First-principles data

With PBE, we obtain for a (110) slab of NiCoSi2 (space group Pmm2) (6.6 Å thick film) a DOS within ~0.2 eV of EF of 0.649 states/eV per atom, a spin polarization around the Fermi energy of -0.85 % and a maximum local spin moment of 0.063 μ_B.